Calculated properties

LDA gives the (112̄0) face of ordered GeS₀.₂Se₀.₆Te₀.₂ [R3m] (d_slab = 4.0 Å) (remark: doubtful: it includes the strain energy of another functional's geometry) a specific surface energy of 0.36 J m⁻².